Simulation summary

compound, symmetry, system, functional, transition level above valence band (+1/0) [eV], transition level below conduction band (+1/0) [eV], transition level above valence band (0/-1) [eV], transition level below conduction band (0/-1) [eV], transition level above valence band (-1/-2) [eV], transition level below conduction band (-1/-2) [eV]
yttrium aluminum nitride (YAl3N4), "Cm, No. 8", "substitutional K on the Y site (K_Y), ordered alloy", DD-RSH-CAM, 1.63, 2.63, 1.96, 2.30, 2.42, 1.84